First-principles data

cubic TiSi (titanium monosilicide) in Fm-3m, (110) surface, 7.2-Å-thick slab by GGA-PBE → work function φ 4.46 eV
Cu3Au-type PdAu₃ by PET-MAD-S 1.6 (machine-learned potential) → V/N 17.1 Å³ per atom
GeTe, (100) film, about 12 Å thick by revPBE → valence band maximum below the vacuum level 4.17 eV
orthorhombic AlNbO₄ (aluminum orthoniobate) in Pnc2, (010) surface, 6.9-Å-thick slab by r²SCAN (remark: doubtful: it includes the strain energy of another functional's geometry) → surface energy per unit area 1.94 J/m^2
triclinic aluminum indium gallium arsenide AlIn₃Ga₂As₆ in P1 by GGA-PBE → ΔHf -0.32 eV/atom
β-YDS(110) surface, 10.8-Å-thick slab by GGA-PBEsol → theoretical Eg 4.20 eV
KNi2Se2 in I4/mmm, (100) surface, 7.7 Å film by WC → surface energy per unit area 0.48 J/m^2
rhombohedral GeSb₂Te₄ (GST-124) in R3m by r2SCAN+rVV10 (remark: doubtful: it includes the strain energy of another functional's geometry) → ΔHf -0.10 eV/atom; vs expt.: GeSb2Te4 (layered tetradymite-like, R-3m): formation enthalpy -79.14 kJ/mol, or -0.1172 eV/atom (298 K, silver-saturated, extrapolated from 455-505 K, EMF of galvanic cells)